DFT results

Task: estimate the HSE06 result for a complex of a Mg atom occupying a Hf lattice site and a Ti atom occupying a Hf lattice site (Mg_{Hf}–Ti_{Hf}) in monoclinic HfO2 [P21/c, no. 14] (net spin moment: 0 μB for charge -2, 1 μB for charge -3) (remark: the pair isn't bound at some charges; such barriers missed their lab check, and real ones can be far lower).
Answer: classical capture barrier from the configuration-coordinate curves (electron capture at charge -2) 0.02 eV and Marcus capture barrier (electron capture at charge -2) 0.02 eV